DFT results

1. am-InGaZnO4, O atom (bonded to 1 In and 2 Ga; 3.68 Å from the defect) at interstitial H (charge +1; as a hydroxyl; nearest metals Ga at 2.6 Å, In at 2.6 Å, Zn at 2.6 Å, Zn at 2.9 Å and Ga at 3.2 Å): HSE06 on r2SCAN geometries (remark: such values missed their lab check; a learned potential made the glass; includes a lasting rearrangement of the glass) quadrupole coupling C_Q of ¹⁷O 5.56 MHz